DFT results

rev-vdW-DF2 run on antimony tritelluride (No. 12) finished: formation energy = -0.1 eV per atom; vs experiment: Sb2Te3 (R-3m): formation enthalpy -14 kcal/mol, or -0.121 eV/atom (reduced to 298 K from high-temperature data, EMF)